Simulation summary

We ran HSE06 + spin-orbit coupling on electrons in LuYO2(O2) (Cm, No. 8) and found that its absolute Seebeck coefficient S(T = 300 K) at doping level N = 1e+18 cm⁻³ is -686 μV/K, its absolute Seebeck coefficient S(T = 300 K) at doping level N = 1e+19 cm⁻³ is -489 μV/K, its absolute Seebeck coefficient S(T = 300 K) at doping level N = 1e+20 cm⁻³ is -297 μV/K and its absolute Seebeck coefficient S(T = 300 K) at doping level N = 1e+21 cm⁻³ is -135 μV/K.

We ran hybrid DFT (HSE06) on the O 1s core level of rutile-type tantalum dioxide and found that its E_B referred to the Fermi level is 530.53 eV.

When scheelite CsRuO4 is calculated with DFT (r2SCAN) (remark: has imaginary modes; may be too low, without LO-TO splitting), the maximum phonon wavenumber is 927 1/cm.

When LaMgSn2 (I-42m, No. 121) is calculated with r²SCAN + spin-orbit coupling (remark: The undoped crystal's own electrons and holes change the coefficient by 10 μV/K or more up to 10²¹ per cm³ at 300 K, up to 10²¹ at 600 K and up to 10²¹ at 900 K, and the second set's often at heavier doping and lower temperature too. Those values hang on the overlap, and on giving electrons and holes the same relaxation time. r2SCAN can close a real gap. HSE06 gives these bands no gap), the intrinsic Seebeck coefficient at room temperature with DOS scattering is 10 μV/K, the intrinsic Seebeck coefficient at 600 K with DOS scattering is 18 μV/K and the intrinsic Seebeck coefficient at 900 K with DOS scattering is 22 μV/K.

We ran DFT (r2SCAN) on brannerite-type magnesium metavanadate (C2/m, No. 12) and found that its high-frequency dielectric constant ε_∞ is 4.67, its ionic contribution to the dielectric constant is 9.48, its refr. index is 2.16, its refractive index anisotropy (Δn) is 0.381, its reflectance in the transparent region below the gap is 0.135 and its electronic polarizability is 13.3 Å³ per formula unit.

When Ni2VO3(PO4) (Cm, No. 8) (at 300 kelvin) is calculated with r²SCAN+U, the κ_L along a in a single 100 nm grain is 2.8 W/m·K, the b-axis κ_ph within one 100 nm crystallite is 2.6 W/m·K and the intragrain lattice thermal conductivity along c for a grain size of 100 nm is 2.9 W/m·K.

We ran DFT (r2SCAN) on Mn4GaAl (P-1, No. 2) and found that its avg. on-site spring constant k of Mn is 105 N/m, its avg. on-site spring constant k of Ga is 108 N/m and its avg. on-site spring constant k of Al is 118 N/m.

When electrons in UO2F2 (uranyl fluoride) (R-3m, No. 166) is calculated with HSE06 + spin-orbit coupling (remark: The electrons are so heavy that they may hop rather than move in bands, which the calculation assumes), the absolute Seebeck coefficient S(T = 600 K) at doping level N = 1e+18 cm⁻³ is -891 μV/K, the absolute Seebeck coefficient S(T = 600 K) at doping level N = 1e+19 cm⁻³ is -692 μV/K, the absolute Seebeck coefficient S(T = 600 K) at doping level N = 1e+20 cm⁻³ is -494 μV/K and the absolute Seebeck coefficient S(T = 600 K) at doping level N = 1e+21 cm⁻³ is -294 μV/K.

We ran r²SCAN+rVV10 on Rb3KTl2Cl6 (C2/m) and found that its mean vibrational wavenumber of the Rb sublattice is 77 1/cm, its mean vibrational wavenumber of the K sublattice is 113 1/cm, its mean vibrational wavenumber of the Tl sublattice is 42 1/cm and its mean vibrational wavenumber of the Cl sublattice is 115 1/cm.

We ran HSE06 + spin-orbit coupling on PtP2S6 (C2, No. 5) and found that its intrinsic σ/τ at 900 K is 8.8e-05 ×10¹⁸ per Ω m s.

When KFeH4P4O14 (P-1, No. 2) is calculated with r²SCAN+U+rVV10, the rms vibrational amplitude of H in the a direction at 298 K is 0.152 Å, the root mean square displacement (RMSD) of H along the crystallographic b axis at 298 K is 0.171 Å, the rms vibrational amplitude of hydrogen in the c direction at 298 K is 0.155 Å, the rms vibrational amplitude of P in the a direction at 298 K is 0.087 Å, the root mean square displacement (RMSD) of P along the crystallographic b axis at 298 K is 0.091 Å and the rms vibrational amplitude of phosphorus in the c direction at 298 K is 0.089 Å.

When Na2AuSb (Cmcm, No. 63) (at 300 kelvin) is calculated with r²SCAN+rVV10, the κ_L along a is 0.88 W/m·K, the κ_L,b is 0.75 W/m·K and the κ_L along c is 1.1 W/m·K.